SiH2N(CH3)2(ads) → SiHN(CH3)2(ads) + H(ads) on tetragonal MoSi2(110) (Mo/Si termination); harmonic transition-state theory on rev-vdW-DF2 (remark: this method missed its lab check on barriers); log10 of the forward rate constant in s⁻¹ (200 °C) 11.1; log10 of the forward rate constant in s⁻¹ (300 °C) 11.6; log10 of the forward rate constant in s⁻¹ (400 °C) 12.0; log10 of the backward rate constant in s⁻¹ (300 °C, per site at unit coverages) 10.7
Al2O3 (amorphous, 7.2 surface OH per nm²), C atom (in a molecule with no bond to the surface; bonded to 3 H and C; one of 4 alike) of intact adsorbed SiH3(NiPr2), 0.90 nm⁻² coverage; HSE06 ΔSCF on r²SCAN+rVV10 geometries (remark: not checked against measurements; one small patch, and a learned potential made the glass; the surface is metastable, as it has a lower form); core-level C 1s binding-energy shift (relative to C bonded to 3 H and C in gaseous SiH3(NiPr2)) -0.20 eV
Sb atom occupying an Ta site in amorphous Ta50C25N25, mean value over the sites sampled; RPBE on r²SCAN geometries (remark: not checked against measurements; a learned potential made the glass); substitution energy (against bulk Sb and bulk Ta) 3.81 eV
WCl6 on the Si-terminated (112) surface of tetragonal WSi2 bearing 4.8 CH3 species per nm², in-plane cell area 1.24 nm²; RPBE//rev-vdW-DF2 (remark: the same calculation in rev-vdW-DF2 missed its lab check on clean surfaces; includes a transfer of charge that depends on the cell, and is probably overstated; an adsorbed state may be short-lived; it binds differently on the clean surface); change in adsorption energy from the clean surface (positive if weaker) 1.41 eV
single Ru adatom at a B step (with a triangular microfacet) of Ru(0001), with Ni in every third edge site; PBEsol (remark: the same calculation in r2SCAN+rVV10 missed its lab check on metal adatoms; functionals disagree on its spin; the added element's arrangement is assumed); adsorption energy at the step's foot, from the free atom (negative if bound) -6.816 eV
third transition state in the aqueous cleavage of the Si-N bond of SiF2-NH in the ring SiF2NH(SiH2NH)3 (a cluster model of silicon nitride) by HF2⁻, 3 further explicit waters, etchant at 1 mol/L, associative path; at this point: Si-O forms; B3LYP-D4/C-PCM; Si-N distance (bond to the leaving group) 1.910 Å; magnitude of the imaginary frequency 87 cm-1; Si-O distance (forming bond) 2.698 Å; angle between the forming bond and the bond to the leaving group 74 degrees
Al1 N1, magnesium–gallium defect pair (MgAl–GaAl), charge 0, spin 1/2, about Cs symmetry, nucleus: N with 3 Al at 1.88 to 1.89 Å and 1 Ga at 1.95 Å, 2.99 Å from the atom with the most spin; r²SCAN on HSE06 geometries (remark: in a test radical the isotropic part was over 25% off the all-electron value); isotropic ¹⁴N hyperfine coupling a 4.18 MHz; axial ¹⁴N hyperfine coupling b (A∥ = a + 2b) 3.86 MHz
Ni(CH2CHCH2)2(g) + 11 AlH(CH3)2(g) = NiAl3(s) + 2 Al(CH2CHCH2)(CH3)2(g) + 6 Al(CH3)3(g) + (11/2) H2(g); RPBE//rev-vdW-DF2 (remark: this method missed its lab check, putting depositions too far uphill); electronic reaction energy -6.62 eV; reaction free energy with each gas at 1 bar (200 °C) -6.08 eV; reaction free energy with each gas at 1 bar (300 °C) -6.04 eV; reaction free energy with each gas at 1 bar (400 °C) -5.99 eV
Hf1 N1 (space group Fm-3m), argon diffusing interstitially, ground state Ar on a N site with the N atom pushed out, 1 bar Ar, dilute limit, no compound formation; r²SCAN+rVV10 + harmonic transition-state theory on rescaled r²SCAN geometries and vibrations (remark: not checked against measurements; the small cell strains the interstitial, raising its energy; the small cell strains the saddle, raising its energy; one saddle of the network is mostly a move of host atoms, with an assumed prefactor); log10 of the permeability in atoms/(m s) (100 °C) -199.8; log10 of the permeability in atoms/(m s) (400 °C) -103.9; log10 of the permeability in atoms/(m s) (800 °C) -59.3
Ga1 In1 O4 Zn1 (space group P2/m), nitrogen–lithium defect pair (NO–LiZn), with an ordered cation distribution, O site with local environment 2 Ga + 2 Zn, mean neighbour distance 1.99 Å, net spin moment 1 μB when the charge is +3 and 2 μB when it is +2, in a metastable geometry when it is +2; r²SCAN + one-dimensional multiphonon theory with HSE06 coupling (remark: one charge is never the lowest (negative U); from an extrapolated curve; near or past the s-wave limit, so it only shows fast capture; such values missed their lab check badly, and real capture can be far faster); direct multiphonon capture cross-section at 300 K (electron capture at charge +3) 3e-13 cm²
AlH3(N(CH3)3) adsorbed on Al/Ni-terminated NiAl(110) precovered with 0.6 iPr-amd per nm², 1.64 nm² cell, iPr-amd: N,N'-diisopropylacetamidinate; optB88-vdW//rev-vdW-DF2 (remark: the same calculation in rev-vdW-DF2 missed its lab check on clean surfaces); adsorption energy (negative if bound) -1.83 eV
the reaction Ti(C6H6)2* → Ti(cyclo[CCHCHCHCHCH])(C6H6)* + H* on Si-terminated C54-TiSi2(111) precovered with 1.7 C6H6 per nm², 1.82 nm² cell; optB88-vdW//rev-vdW-DF2 (remark: the same calculation in rev-vdW-DF2 missed its lab check on clean surfaces' barriers; the barrier may be too low, as DFT didn't follow the whole path); activation barrier from the adsorbed reactant 0.68 eV